P42/nmc tetragonal Hf$_{0.5}$Zr$_{0.5}$O$_2$, La on 6.25% of cation sites, compensating O vacancies on 1.56% of O sites, epitaxially strained to the (001) plane of the polar phase at -2% biaxial strain, in its own lowest-energy orientation, single Hf$_{15}$Zr$_{15}$La$_2$O$_{63}$ SQS
functional: r2SCAN
remark: not checked against measurements
mean optical dielectric constant: 4.89

titanium-doped ZrO$_2$, monoclinic P21/c polymorph, 18.8% cation-site doping, 0 GPa, Zr$_{26}$Ti$_6$O$_{64}$ quasirandom supercell, single configuration
functional: r2SCAN
remark: not checked against measurements
mean optical dielectric constant: 5.12

P42/nmc tetragonal HfO$_2$, Gd on 6.25% of cation sites, compensating O vacancies on 1.56% of O sites, epitaxially strained to the (111) plane of the polar phase at -1% biaxial strain, in its own lowest-energy orientation, single Hf$_{30}$Gd$_2$O$_{63}$ SQS
functional: PBEsol
remark: not checked against measurements; the tetragonal cell is distorted, and is tetragonal only on average
mean optical dielectric constant: 5.09

Ge-doped monoclinic ZrO$_2$ (space group P21/c), 12.5% of cation sites, with the dopants filling adjacent cation planes one after another normal to the b axis of the polar phase, Zr$_{28}$Ge$_4$O$_{64}$ periodic cell, no epitaxial constraint, relaxed lattice
functional: r²SCAN+rVV10
remark: not checked against measurements; the monoclinic phase is strongly distorted
mean optical dielectric constant: 4.78

tetragonal (P42/nmc) HfO2 with La on 6.25% of the cation sites and Nb on 6.25% of the cation sites, stress-free, one quasi-random Hf28La2Nb2O64 cell
functional: r2SCAN
remark: not checked against measurements; the tetragonal cell is distorted, and is tetragonal only on average
mean optical dielectric constant: 4.79